Computed values

Q: What does r2SCAN give for Zn3Se2S (space group Cc)?
A: The static k value is 9.2.

Task: estimate the PBEsol with spin–orbit coupling result for ZnZr5Sb3 (space group P63/mcm).
Answer: TCR at 300 K 0.36 % per K, ρ(77 K) 7.8 micro-ohm cm, electrical resistivity ρ at 300 K of a 8 nm wire oriented along the most favourable of the three axes 55 micro-ohm cm, current-weighted electron mean free path at 300 K 5.9 nm, Drude relaxation time at 300 K 16 fs and electronic contribution to the thermal conductivity at 300 K (Wiedemann–Franz law) 14 W/(m·K)

Q: What does HSE06 with spin–orbit coupling give for valence-band holes in Mg(H2PO4)2·4H2O (space group P-1) (remark: The holes are so heavy that they may hop rather than move in bands, which the calculation assumes)?
A: The thermoelectric power at 300 K and a carrier density of 1e+18 cm⁻³ is 738 μV/K, the thermoelectric power at 300 K and a carrier density of 1e+19 cm⁻³ is 540 μV/K, the thermoelectric power at 300 K and a carrier density of 1e+20 cm⁻³ is 340 μV/K and the thermoelectric power at 300 K and a carrier density of 1e+21 cm⁻³ is 129 μV/K.

Q: What does r2SCAN give for GaCsH4 (space group Pnma)?
A: The specific heat c_v at 298 K is 0.414 kJ/(kg K).

Task: estimate the r2SCAN result for Ga5As3S3 (space group Pmm2) (remark: signs depend on the cell's orientation).
Answer: second harmonic generation (SHG) coefficient d31 39.6 pm/V, second harmonic generation (SHG) coefficient d32 -37.5 pm/V and second harmonic generation (SHG) coefficient d33 1.75 pm/V

Task: estimate the r²SCAN with spin–orbit coupling result for electron transport in boron nitride (space group Fmm2).
Answer: thermoelectric power at 600 K and a carrier density of 1e+18 cm⁻³ -540 μV/K, thermoelectric power at 600 K and a carrier density of 1e+19 cm⁻³ -344 μV/K, thermoelectric power at 600 K and a carrier density of 1e+20 cm⁻³ -161 μV/K and thermoelectric power at 600 K and a carrier density of 1e+21 cm⁻³ -48 μV/K

Q: What does r²SCAN with spin–orbit coupling give for valence-band holes in HgCu2SiSe4 (space group I-42m) (remark: The undoped crystal's own electrons and holes change the coefficient by 10 μV/K or more up to 10¹⁸ per cm³ at 300 K, up to 10¹⁹ at 600 K and up to 10²⁰ at 900 K, and the second set's often at heavier doping and lower temperature too. Those values, of which some even have their sign reversed, hang on the gap, and on giving electrons and holes the same relaxation time. r2SCAN usually makes a gap too narrow. HSE06 gives these bands a gap of 0.88 eV)?
A: The thermoelectric power at 600 K and a carrier density of 1e+18 cm⁻³ is -96 μV/K, the thermoelectric power at 600 K and a carrier density of 1e+19 cm⁻³ is 275 μV/K, the thermoelectric power at 600 K and a carrier density of 1e+20 cm⁻³ is 292 μV/K and the thermoelectric power at 600 K and a carrier density of 1e+21 cm⁻³ is 138 μV/K.

Q: What does HSE06 give for ZrWO4 (space group I41/amd)?
A: The high-frequency dielectric constant is 5.42, the refractive index is 2.33, the Δn is 0.017, the sub-bandgap reflectance is 0.159 and the electronic part of the polarisability (α_el) is 9.03 Å³ per formula unit.